{"formula": "Rh (rhodium)", "sg": "Fm-3m", "case": "1/2[1-10](111) slip", "xc": "LDA on r2SCAN geometries", "remark": "not checked against measurements", "γ_usf, relaxed parallel as well as perpendicular to the slip plane [mJ/m²]": 547}
{"formula": "AlN (aluminum nitride)", "sg": "P6_3mc", "case": "1/3[1-100](0001) slip, glide set, 2% biaxial compressive strain in the slip plane", "xc": "PBEsol on r2SCAN geometries", "remark": "not checked against measurements", "unstable stacking fault energy γ_usf with relaxation only normal to the slip plane [mJ/m²]": 2563, "generalized stacking fault energy (GSFE) at the end of the slip path, relaxed only normal to the fault plane [mJ/m²]": 138}
{"formula": "CoAl (cobalt aluminide)", "sg": "Pm-3m", "case": "1/2[1-11](110) slip, 2% in-plane biaxial tension (strain)", "xc": "RPBE on r2SCAN geometries", "remark": "not checked against measurements; the energy rises all the way to the end", "γ_usf, relaxed parallel as well as perpendicular to the slip plane [mJ/m²]": 1235}
{"formula": "ZnTe (zinc telluride)", "sg": "F-43m", "case": "1/6[11-2](111) slip, glide set, p = 2×10²⁰ cm⁻³", "xc": "DFT (r2SCAN)", "remark": "not checked against measurements", "unstable stacking fault energy γ_usf with relaxation only normal to the slip plane [mJ/m²]": 577, "fractional slip displacement at the energy maximum, relaxed only along the plane normal": 0.5, "maximum restoring stress, relaxation along the plane normal only [GPa]": 7.77, "generalized stacking fault energy (GSFE) at the end of the slip path, relaxed only normal to the fault plane [mJ/m²]": 21.7}
{"formula": "C (carbon)", "sg": "Fd-3m", "case": "1/6[11-2](111) slip, glide set, biaxially stretched by 2% parallel to the slip plane", "xc": "LDA on r2SCAN geometries", "remark": "not checked against measurements", "unstable stacking fault energy γ_usf with relaxation only normal to the slip plane [mJ/m²]": 5167, "generalized stacking fault energy (GSFE) at the end of the slip path, relaxed only normal to the fault plane [mJ/m²]": 385}
{"formula": "TiSi2", "sg": "P6222", "case": "slip by 1/3[2-1-10] on (01-10), between atomic planes 0.66 Å apart", "xc": "DFT (r2SCAN)", "remark": "not checked against measurements", "γ_usf, relaxed parallel as well as perpendicular to the slip plane [mJ/m²]": 1893, "fraction of the full slip at which the generalized stacking fault energy peaks, also relaxed laterally": 0.65}
{"formula": "NiSi2 (nickel disilicide)", "sg": "Fm-3m", "case": "glide by [100] on the (001) slip plane, slip between atomic layers 1.39 Å apart, 3% tension along the plane normal, energies as enthalpies at fixed normal stress", "xc": "DFT (r2SCAN)", "remark": "not checked against measurements", "γ_usf, relaxed parallel as well as perpendicular to the slip plane [mJ/m²]": 1507, "fraction of the full slip at which the generalized stacking fault energy peaks, also relaxed laterally": 0.38}
{"formula": "Os (osmium)", "sg": "P6_3/mmc", "case": "1/3[-12-10](10-10) slip", "xc": "LDA on r2SCAN geometries", "remark": "not checked against measurements", "unstable stacking fault energy γ_usf with relaxation only normal to the slip plane [mJ/m²]": 1632}
{"formula": "GaP (gallium phosphide)", "sg": "F-43m", "case": "1/6[11-2](111) slip, slip between the narrowly spaced planes (glide set), 2×10²⁰ conduction electrons per cubic centimetre", "xc": "DFT (r2SCAN)", "remark": "not checked against measurements", "unstable stacking fault energy γ_usf with relaxation only normal to the slip plane [mJ/m²]": 1427, "fractional slip displacement at the energy maximum, relaxed only along the plane normal": 0.5, "maximum restoring stress, relaxation along the plane normal only [GPa]": 21.14, "generalized stacking fault energy (GSFE) at the end of the slip path, relaxed only normal to the fault plane [mJ/m²]": 44.0}
{"formula": "SiC", "sg": "F-43m", "case": "slip by 1/6[11-2] on (111), in the glide set, under 2% compressive biaxial strain in the plane", "xc": "DFT (r2SCAN)", "remark": "not checked against measurements", "unstable stacking fault energy γ_usf with relaxation only normal to the slip plane [mJ/m²]": 3378, "fractional slip displacement at the energy maximum, relaxed only along the plane normal": 0.5, "maximum restoring stress, relaxation along the plane normal only [GPa]": 62.25, "generalized stacking fault energy (GSFE) at the end of the slip path, relaxed only normal to the fault plane [mJ/m²]": -5.0}
{"formula": "Si (silicon)", "sg": "Fd-3m", "case": "1/2[1-10](111) slip, glide-set plane", "xc": "LDA on r2SCAN geometries", "remark": "not checked against measurements", "unstable stacking fault energy γ_usf with relaxation only normal to the slip plane [mJ/m²]": 4359}
{"formula": "Au (gold)", "sg": "Fm-3m", "case": "1/2[1-10](110) slip", "xc": "RPBE on r2SCAN geometries", "remark": "not checked against measurements", "unstable stacking fault energy γ_usf with relaxation only normal to the slip plane [mJ/m²]": 255}
{"formula": "ZnS (zinc sulfide)", "sg": "F-43m", "case": "1/2[110](001) slip, slip between atomic layers separated by 1.35 Å", "xc": "PBEsol on r2SCAN geometries", "remark": "not checked against measurements", "unstable stacking fault energy γ_usf with relaxation only normal to the slip plane [mJ/m²]": 1879}
{"formula": "BeSe (beryllium selenide)", "sg": "F-43m", "case": "1/2[1-10](110) slip", "xc": "DFT (r2SCAN)", "remark": "not checked against measurements", "unstable stacking fault energy γ_usf with relaxation only normal to the slip plane [mJ/m²]": 1558, "fractional slip displacement at the energy maximum, relaxed only along the plane normal": 0.5, "maximum restoring stress, relaxation along the plane normal only [GPa]": 15.85}
{"formula": "InAs (indium arsenide)", "sg": "F-43m", "case": "1/6[11-2](111) slip, slip between the narrowly spaced planes (glide set), 10×10²⁰ conduction electrons per cubic centimetre", "xc": "DFT (r2SCAN)", "remark": "not checked against measurements", "unstable stacking fault energy γ_usf with relaxation only normal to the slip plane [mJ/m²]": 1026, "fractional slip displacement at the energy maximum, relaxed only along the plane normal": 0.5, "maximum restoring stress, relaxation along the plane normal only [GPa]": 13.27, "generalized stacking fault energy (GSFE) at the end of the slip path, relaxed only normal to the fault plane [mJ/m²]": 40.0}
{"formula": "ZrN (zirconium nitride)", "sg": "Fm-3m", "case": "1/2[1-10](111) slip", "xc": "DFT (r2SCAN)", "remark": "not checked against measurements", "unstable stacking fault energy γ_usf with relaxation only normal to the slip plane [mJ/m²]": 2089, "fractional slip displacement at the energy maximum, relaxed only along the plane normal": 0.5, "maximum restoring stress, relaxation along the plane normal only [GPa]": 28.65}
{"formula": "BAs (boron arsenide)", "sg": "F-43m", "case": "1/2[1-10](111) slip, shuffle plane, 2% in-plane biaxial tension", "xc": "LDA on r2SCAN geometries", "remark": "not checked against measurements", "unstable stacking fault energy γ_usf with relaxation only normal to the slip plane [mJ/m²]": 3018}
{"formula": "W", "sg": "Pm-3n", "case": "slip by [100] on (001), between atomic planes 1.26 Å apart", "xc": "RPBE on r2SCAN geometries", "remark": "not checked against measurements", "unstable stacking fault energy γ_usf with relaxation only normal to the slip plane [mJ/m²]": 3325}
{"formula": "AlAs", "sg": "F-43m", "case": "slip by 1/2[1-10] on (111), in the shuffle set, under 3% compressive strain along the plane's normal, counting the work against that constant stress", "xc": "LDA on r2SCAN geometries", "remark": "not checked against measurements", "unstable stacking fault energy γ_usf with relaxation only normal to the slip plane [mJ/m²]": 1044}
{"formula": "Al2O3 (alumina)", "sg": "R-3c", "case": "1/3[20-2-1](01-12) slip, slip between atomic layers separated by 1.35 Å", "xc": "HSE06 on r2SCAN geometries", "remark": "not checked against measurements", "unstable stacking fault energy γ_usf with relaxation only normal to the slip plane [mJ/m²]": 4396}
{"formula": "Al3Sc (scandium trialuminide)", "sg": "Pm-3m", "case": "1/6[11-2](111) slip, glide-plane interlayer distance 2.38 Å, biaxially compressed by 2% parallel to the slip plane", "xc": "DFT (r2SCAN)", "remark": "not checked against measurements", "unstable stacking fault energy γ_usf with relaxation only normal to the slip plane [mJ/m²]": 622, "fractional slip displacement at the energy maximum, relaxed only along the plane normal": 0.73, "maximum restoring stress, relaxation along the plane normal only [GPa]": 8.20, "generalized stacking fault energy (GSFE) at the end of the slip path, relaxed only normal to the fault plane [mJ/m²]": 569}
{"formula": "BN", "sg": "F-43m", "case": "slip by 1/2[1-10] on (111), in the shuffle set, with 2×10²⁰ free electrons per cm³", "xc": "DFT (r2SCAN)", "remark": "not checked against measurements", "unstable stacking fault energy γ_usf with relaxation only normal to the slip plane [mJ/m²]": 7384, "fractional slip displacement at the energy maximum, relaxed only along the plane normal": 0.5, "maximum restoring stress, relaxation along the plane normal only [GPa]": 93.33}
{"formula": "ZnSe", "sg": "F-43m", "case": "slip by 1/2[1-10] on (111), in the shuffle set, with 2×10²⁰ free holes per cm³", "xc": "HSE06 on r2SCAN geometries", "remark": "not checked against measurements", "γ_usf, relaxed parallel as well as perpendicular to the slip plane [mJ/m²]": 739}
{"formula": "Hf (hafnium)", "sg": "P6_3/mmc", "case": "1/3[1-100](0001) slip, εzz = −3% (z ∥ plane normal), enthalpy at the corresponding fixed σzz", "xc": "RPBE on r2SCAN geometries", "remark": "not checked against measurements", "unstable stacking fault energy γ_usf with relaxation only normal to the slip plane [mJ/m²]": 501, "generalized stacking fault energy (GSFE) at the end of the slip path, relaxed only normal to the fault plane [mJ/m²]": 351}
{"formula": "Ni3Si (trinickel silicide)", "sg": "Pm-3m", "case": "1/2[1-10](111) slip, slip between atomic layers separated by 2.00 Å", "xc": "PBEsol on r2SCAN geometries", "remark": "not checked against measurements", "γ_usf, relaxed parallel as well as perpendicular to the slip plane [mJ/m²]": 916}
{"formula": "CdS (cadmium sulfide)", "sg": "P6_3mc", "case": "1/3[-12-10](10-10) slip, glide between the more closely spaced pair of atomic layers, 1.20 Å apart", "xc": "HSE06 on r2SCAN geometries", "remark": "not checked against measurements", "unstable stacking fault energy γ_usf with relaxation only normal to the slip plane [mJ/m²]": 925}
{"formula": "TiAl (titanium aluminide)", "sg": "P4/mmm", "case": "1/2[1-10](111) slip, 3% tensile strain normal to the plane, including the work done against the constant normal stress", "xc": "PBEsol on r2SCAN geometries", "remark": "not checked against measurements", "γ_usf, relaxed parallel as well as perpendicular to the slip plane [mJ/m²]": 480}
{"formula": "Al (aluminum)", "sg": "Fm-3m", "case": "1/6[11-2](111) slip, 2% in-plane biaxial tension (strain)", "xc": "PBEsol on r2SCAN geometries", "remark": "not checked against measurements", "unstable stacking fault energy γ_usf with relaxation only normal to the slip plane [mJ/m²]": 175, "generalized stacking fault energy (GSFE) at the end of the slip path, relaxed only normal to the fault plane [mJ/m²]": 127}
{"formula": "InSb (indium antimonide)", "sg": "F-43m", "case": "1/2[1-10](111) slip, shuffle plane, 3% compression along the slip-plane normal, work done against that constant stress included", "xc": "LDA on r2SCAN geometries", "remark": "not checked against measurements", "γ_usf, relaxed parallel as well as perpendicular to the slip plane [mJ/m²]": 513}
{"formula": "NbSi2 (niobium disilicide)", "sg": "P6_222", "case": "1/3[2-1-10](01-10) slip, slip between atomic layers separated by 0.66 Å", "xc": "PBEsol on r2SCAN geometries", "remark": "not checked against measurements", "unstable stacking fault energy γ_usf with relaxation only normal to the slip plane [mJ/m²]": 2914}
{"formula": "TaAl3 (tantalum trialuminide)", "sg": "I4/mmm", "case": "glide by [1-10] on the (112) slip plane, slip between atomic layers separated by 2.29 Å", "xc": "RPBE on r2SCAN geometries", "remark": "not checked against measurements", "unstable stacking fault energy γ_usf with relaxation only normal to the slip plane [mJ/m²]": 1001}
{"formula": "GaAs (gallium arsenide)", "sg": "F-43m", "case": "1/2[1-10](110) slip", "xc": "PBEsol on r2SCAN geometries", "remark": "not checked against measurements", "unstable stacking fault energy γ_usf with relaxation only normal to the slip plane [mJ/m²]": 1419}